Simulation summary

initially bare Cu(100), then modified (added Cl: 1.0 per nm²), recoil ejection of Cl from the surface, kick along the outward normal to the Cl atom, which has 4 Cl-Cu bonds to the surface and is outermost, 1.01 nm² cell at 0 K by r²SCAN molecular dynamics (remark: not checked against measurements; the fragment may still share charge with the slab where its flight was stopped) -> estimated outward kinetic energy Ek retained by the chlorine atom after ejection by a recoil of 3.771 eV 0.10 eV
Ge(100)-(2×1) surface with all dimers doubly occupied by Cl (one per dimer atom), recoil ejection of Cl from the surface, PKA: outermost Cl with 1 Cl–Ge bond to the surface, direction: outward normal, cell: 1.28 nm², temperature: 0 K by r²SCAN molecular dynamics (remark: not checked against measurements) -> estimated outward kinetic energy Ek retained by the chlorine atom after ejection by a recoil of 4.043 eV 0.09 eV, estimated outward kinetic energy Ek retained by the chlorine atom after ejection by a recoil of 5.227 eV 1.45 eV